Calculated properties

- Al2O3 (space group Cmc21), (100) facet, film 9.7 angstroms in thickness: optB88-vdW (remark: doubtful: it includes the strain energy of another functional's geometry) E_surf 2.23 J/m2; vs lab value: Al2O3 (phase not stated): mean surface energy = 0.905 J/m² (face)
- Hg2MgSeTe2 (space group Cm), (010) facet, film 9.0 angstroms in thickness: MS0 (remark: doubtful: it includes the strain energy of another functional's geometry) E_surf 0.20 J/m2
- Ag2GeHgSSe3 (space group Cm), (010) facet, film 4.1 angstroms in thickness: PET-MAD-S 1.6+D3(BJ) (machine-learned potential) E_surf 0.52 J/m2
- MgO5Si2 (space group Cmcm), (001) facet, film 14.4 angstroms in thickness: DFT-PBEsol E_surf 1.03 J/m2
- In4PdY5 (space group P4/mmm), (101) facet, film 10.3 angstroms in thickness: DFT-PBEsol E_surf 1.26 J/m2
- Al2BaTe4 (space group P4/nbm), (101) facet, film 7.8 angstroms in thickness: MACE-MPA-0 (machine-learned potential) E_surf 0.39 J/m2
- FeGeMn (space group Pmmn), (010) facet, film 3.8 angstroms in thickness: SevenNet-l3i5 (machine-learned potential) E_surf 1.37 J/m2
- Ir2MgNb2 (space group P4/mbm), (100) facet, film 15.3 angstroms in thickness: HSEsol (remark: doubtful: it includes the strain energy of another functional's geometry) E_surf 2.88 J/m2
- MgCd2S3 (space group Cmc21), (100) surface, 12.2 Å film: WC (remark: doubtful: it includes the strain energy of another functional's geometry) E_surf 0.47 J/m2
- CrNa2O4 (space group I-42m), (100) facet, film 13.8 angstroms in thickness: HSE12s (remark: doubtful: it includes the strain energy of another functional's geometry) E_surf 0.30 J/m2
- HfLa2Pt2Zr (space group Ibam), (001) facet, film 7.0 angstroms in thickness: hybrid DFT (HSE06) (remark: doubtful: it includes the strain energy of another functional's geometry) E_surf 1.41 J/m2
- K2Pd3Te4 (space group Fmmm), (001) facet, film 13.5 angstroms in thickness: DFT (r2SCAN) E_surf 0.09 J/m2
- I5In4Tl (space group Immm), (100) facet, film 7.2 angstroms in thickness: DFT-PBEsol E_surf 0.19 J/m2
- Ni6ZnGa8 (space group R-3), (0001) surface, 9.7 Å film: DFT-PBEsol E_surf 1.56 J/m2
- Cs2NiPo2 (space group Immm), (010) surface, 12.6 Å film: DFT (r2SCAN) E_surf 0.34 J/m2
- BiIn (space group P4/nmm), (101) facet, film 6.9 angstroms in thickness: DFT-PBEsol E_surf 0.33 J/m2
- Cr2NbMoN4 (space group P3m1), (11-20) surface, 4.2 Å film: DFT (r2SCAN) E_surf 2.58 J/m2
- AgPd8Zn2 (space group C2/m), (100) facet, film 19.6 angstroms in thickness: optPBE-vdW (remark: doubtful: it includes the strain energy of another functional's geometry) E_surf 1.54 J/m2
- RhTa2Zr2 (space group I4/mmm), (110) facet, film 7.0 angstroms in thickness: DFT (r2SCAN) E_surf 2.14 J/m2
- Nb3Ru5Ti2 (space group C2/m), (100) facet, film 6.5 angstroms in thickness: HSEsol (remark: doubtful: it includes the strain energy of another functional's geometry) E_surf 2.79 J/m2
- Ba4SrZn5 (space group P4/mmm), (110) facet, film 11.2 angstroms in thickness: PET-OMAD-S (machine-learned potential) E_surf 0.36 J/m2
- CdMgSe3Zn (space group P63mc), (10-10) facet, film 7.2 angstroms in thickness: DFT-PBEsol E_surf 0.34 J/m2
- CN3Nb2Ti2 (space group P4/mmm), (110) facet, film 8.6 angstroms in thickness: HISS (remark: doubtful: it includes the strain energy of another functional's geometry) E_surf 1.51 J/m2
- CaGaPt (space group P-6m2), (11-20) facet, film 8.6 angstroms in thickness: r2SCAN+SOC (remark: doubtful: it includes the strain energy of another functional's geometry) E_surf 1.08 J/m2
- Cd5ZnSe6 (space group P31m), (10-10) surface, 6.4 Å film: DFT-PBEsol E_surf 0.34 J/m2
- CoGdSi3 (space group I4mm), (100) facet, film 6.0 angstroms in thickness: DFT (r2SCAN) E_surf 1.39 J/m2
- Pt2Pd7 (space group P-31m), (11-20) surface, 9.5 Å film: HISS (remark: doubtful: it includes the strain energy of another functional's geometry) E_surf 1.58 J/m2
- Hf4CN (space group I41md), (100) surface, 7.5 Å film: hybrid DFT (HSE06) (remark: doubtful: it includes the strain energy of another functional's geometry) E_surf 2.44 J/m2
- Al2GaP2Sb (space group Cm), (010) facet, film 4.0 angstroms in thickness: optB86b-vdW (remark: doubtful: it includes the strain energy of another functional's geometry) E_surf 0.71 J/m2
- TlCO2H (space group Pnna), (001) facet, film 8.7 angstroms in thickness: DFT (r2SCAN) E_surf 0.27 J/m2
- Cu4Pt3 (space group I4/mmm), (100) facet, film 5.5 angstroms in thickness: BEEF-vdW (remark: doubtful: it includes the strain energy of another functional's geometry) E_surf 1.53 J/m2
- Al3Co (space group P63/mmc), (0001) facet, film 7.5 angstroms in thickness: r2SCAN+rVV10 E_surf 1.90 J/m2